Calculated properties

PET-MAD-S 1.6 (machine-learned potential) predicts that MgGePAs (space group I212121) has a heat of formation of -0.37 eV per atom. SevenNet-l3i5 (machine-learned potential) gives RuPt5 (space group P4/mmm) a heat of formation of -0.02 eV per atom. HSE06 predicts that La6Ru2Zn (space group C2/m) (remark: doubtful: it includes the strain energy of another functional's geometry) has a heat of formation of -0.26 eV per atom. PBEsol gives Ga2Al3PSb3As (space group C2) (remark: doubtful: it relaxed to a cell whose proportions differ from the given one's by over 8%) a heat of formation of -0.20 eV per atom. r2SCAN-L gives BaSr2Mg2In2 (space group R-3m) (remark: doubtful: it includes the strain energy of another functional's geometry) a heat of formation of -0.32 eV per atom. SevenNet-l3i5 (machine-learned potential) predicts that Ru4NiPt3Al8 (space group I4/mmm) has a heat of formation of -0.86 eV per atom. PBEsol gives MgGa2Te4 (space group I-42m) a heat of formation of -0.42 eV per atom. LDA gives YRhNiB2C (space group I-4m2) (remark: doubtful: it includes the strain energy of another functional's geometry) a heat of formation of -0.64 eV per atom.